Computed values

## CoAl5 (P-3m1), on the lattice of PtAl5
r2SCAN+SOC results
DOS near E<sub>F</sub> (about ±0.2 eV): 0.436 states/eV per atom
maximum spin magnetic moment on a single atom: 0.987 Bohr magnetons
largest absolute orbital contribution to an atom's magnetic moment: 0.038 Bohr magnetons

## NbWRuNi<sub>5</sub> (Pmm2), -3% biaxial strain in the (001) plane
DFT (PBEsol) results
DOS near E<sub>F</sub> (about ±0.2 eV): 1.167 states/eV per atom
total energy per atom referenced to zero strain: 23.59 meV per atom
⟨σ<sub>∥</sub>⟩ (tension positive): -10.85 GPa

## Fe<sub>4</sub>Pt<sub>4</sub>Ni (I4/mmm), at 8 GPa
HSE12 results
DOS near E<sub>F</sub> (about ±0.2 eV): 0.312 states/eV per atom
spin polarisation near the Fermi level: -41.12 %
maximum spin magnetic moment on a single atom: 3.463 Bohr magnetons

## Ca<sub>2</sub>Al<sub>3</sub>Ga<sub>5</sub> (Pm)
optPBE-vdW results
DOS near E<sub>F</sub> (about ±0.2 eV): 0.202 states/eV per atom
E − E(C222 ordering): 17.71 meV per atom

## Fe<sub>7</sub>Cu (Fm-3m)
HSE12s results
DOS near E<sub>F</sub> (about ±0.2 eV): 0.448 states/eV per atom
spin polarisation near the Fermi level: -51.03 %
maximum spin magnetic moment on a single atom: 3.319 Bohr magnetons

## SrAg<sub>2</sub>GeSi (I4mm)
DFT (PBEsol) results
DOS near E<sub>F</sub> (about ±0.2 eV): 0.296 states/eV per atom

## LaGa2 (P6/mmm), +1% uniaxial strain along [1-100]
DFT-LDA results
DOS near E<sub>F</sub> (about ±0.2 eV): 0.600 states/eV per atom
mean carrier speed at the Fermi energy: 4.246 10⁵ m/s
total energy per atom referenced to zero strain: 1.055 meV per atom
σ (uniaxial, tension positive): 1.491 GPa

## Ta<sub>2</sub>Mn<sub>3</sub>Al (P4/mmm), -2.4% biaxial strain in the (110) plane
r2SCAN meta-GGA results
DOS near E<sub>F</sub> (about ±0.2 eV): 0.742 states/eV per atom
spin polarisation near the Fermi level: 9.94 %
maximum spin magnetic moment on a single atom: 2.383 Bohr magnetons